{"compound": "α-cristobalite SiO2(101) with 4.9 single silanols per nm²", "system": "Cl atom (in Cl2H2NSi; bonded to Si; one of 2 alike) of the adsorbed product of the step O-SiCl3* + NH3 → O-SiCl2(NH2)* + HCl (earlier: SiCl4 binds at O-H and loses Cl as HCl), coverage 0.61 per nm²", "method": "PBEsol ΔSCF on r²SCAN+rVV10 geometries", "remark": "not checked against measurements; the product may have lower forms", "core-level Cl 2p3/2 binding-energy shift (relative to Cl bonded to Si in gaseous SiCl4) [eV]": -0.89}
{"compound": "Cu at the (11-24)[1-100] symmetric tilt grain boundary in hcp Ru", "system": "substituting for Ru, 3.1 solute atoms per nm²", "method": "PBEsol + Landauer transport", "remark": "the same calculation in r2SCAN missed its lab check on pure metals' clean boundaries; may not be converged", "specific resistance added to the clean boundary's [fΩ m²]": -0.076, "specific resistance [fΩ m²]": 0.665, "mean electron reflection probability [%]": 53.8, "Landauer conductance per area [×10¹⁵ S/m²]": 0.8090}
{"compound": "amorphous phase of InGaZnO4 (270 K/ps quench)", "system": "In atom (bonded to 5 O at 2.09 to 2.24 Å), undefected host, quenched structure no. 3", "method": "LAK on r²SCAN geometries", "remark": "such values missed their lab check, which had only other elements; a learned potential made the glass", "quadrupole coupling C_Q of ¹¹⁵In [MHz]": 291}
{"compound": "H-passivated Si(111)", "system": "reaction PH3(g) + H* → PH2* + H2(g) (exchange with a surface group; the two bonds swap partners) at a surface Si atom, in-plane supercell area 1.15 nm²", "method": "transition-state theory on r²SCAN+rVV10", "remark": "not checked against measurements", "log10 of the rate of crossing the barrier in s⁻¹ (from the gas at 1 Torr, per free site, 400 °C)": -11.5, "log10 of the rate of crossing the barrier in s⁻¹ (from the gas at 1 Torr, per free site, 600 °C)": -8.1, "log10 of the rate of crossing the barrier in s⁻¹ (from the gas at 1 Torr, per free site, 800 °C)": -5.9, "log10 of the rate of crossing the barrier in s⁻¹ (from the gas at 1 Torr, per free site, 1000 °C)": -4.4}
{"compound": "amorphous Si3N4 film surface with NH2 and NH site densities of 4.3 and 4.3 nm⁻², respectively", "system": "reaction N-H* + Hf(NEtMe)4 → N-Hf(NEtMe)3* + HNEtMe (Hf(NEtMe)4 = tetrakis(ethylmethylamido)hafnium), lateral cell area 2.33 nm², under 10 Pa of gas", "method": "transition-state theory on r²SCAN+rVV10", "remark": "this method missed its lab check on sticking probabilities; its edge-sharing tetrahedra may be unusually reactive; one patch of a glass that a learned potential made; the slab has a lower form", "log10 of the net rate per site in s⁻¹, ignoring competing reactions (150 °C)": 3.8, "log10 of the net rate per site in s⁻¹, ignoring competing reactions (250 °C)": 2.3, "log10 of the net rate per site in s⁻¹, ignoring competing reactions (350 °C)": 1.2, "log10 of the net rate per site in s⁻¹, ignoring competing reactions (450 °C)": 0.4}
{"compound": "an extra Mo atom in amorphous Ta36Si14N50", "system": "relaxed from the largest voids, mean over sites", "method": "RPBE on r²SCAN geometries", "remark": "not checked against measurements; a learned potential made the glass; the glass settled further at some sites", "solution energy (against bulk Mo) [eV]": 0.77}
{"compound": "a free-standing (001) film of 6 cation layers cut from polar orthorhombic (Pca21) ZrO2", "system": "polar axis c, with 2 × (F⁻ added on the positive face and O replaced by F on the negative face) per 27 Å² cell, faces named by its polarization as cut", "method": "r²SCAN+rVV10", "remark": "not checked against measurements; the film left that phase as it relaxed, and what it became depends on the search", "change from the bulk in the spacing between cation layers 1 and 2 (counted from the polarization's positive face) [%]": 2.2, "change from the bulk in the spacing between cation layers 2 and 3 (counted from the polarization's positive face) [%]": 2.9, "change from the bulk in the spacing between cation layers 3 and 4 (counted from the polarization's positive face) [%]": 2.8, "change from the bulk in the spacing between cation layers 4 and 5 (counted from the polarization's positive face) [%]": 2.9, "change from the bulk in the spacing between cation layers 5 and 6 (counted from the polarization's positive face) [%]": 2.2}
{"compound": "monoclinic HfO2", "space_group": "P21/c", "system": "Co on Hf's site, charge +2, spin 3/2, about C1 symmetry, nucleus: O with 3 Hf at 2.06 to 2.12 Å, 5.2 Å from the atom with the most spin", "method": "HSE06 hybrid DFT", "remark": "a lower, rearranged state exists; the ground state is unsure", "isotropic ¹⁷O hyperfine coupling a [MHz]": -4.48, "axial ¹⁷O hyperfine coupling b (A∥ = a + 2b) [MHz]": -5.06, "quadrupole coupling eQVzz/h of ¹⁷O [MHz]": -0.71, "field-gradient asymmetry η": 0.83, "net spin on the atom (in its Voronoi cell) [electrons]": 0.088, "net s spin on the atom (in its PAW sphere) [electrons]": 0.002}
{"compound": "aluminum nitride", "space_group": "F-43m, cubic", "system": "shear displacement of 1/6[11-2] across the (111) slip plane, slip between the closely spaced atomic planes (glide set)", "method": "r2SCAN meta-GGA", "slip vector length [Å]": 1.784}
{"compound": "Cu2Al3 intermetallic", "space_group": "P-3m1, trigonal", "system": "oxygen displaced off-center from the copper lattice site", "method": "r2SCAN meta-GGA", "remark": "not checked against measurements", "formation energy relative to that of O's most stable site (extreme Cu-rich limit, where a native defect costs no energy) [eV]": 0.00, "formation energy relative to that of O's most stable site (extreme Al-rich limit, where a native defect costs no energy) [eV]": 0.00, "formation energy relative to that of O's most stable site (chemical potentials midway between their two extremes) [eV]": 0.00}
{"compound": "a single Co adatom on monolayer MoTe2", "method": "r²SCAN+rVV10", "distance to the nearest Te atom (at the easiest hop's saddle) [Å]": 2.58, "height above the clean surface's outermost atom (at the easiest hop's saddle) [Å]": 1.86, "Bader charge (at the easiest hop's saddle) [e]": 0.21, "magnitude of its Hirshfeld spin moment (at the easiest hop's saddle) [μB]": 2.36}
{"compound": "Cu adatom at a close-packed step on Cu(100) with Si at alternate step-edge sites", "method": "DFT (PBEsol)", "remark": "the added element's arrangement is assumed", "energy at the step's foot relative to the terrace [eV]": -0.357}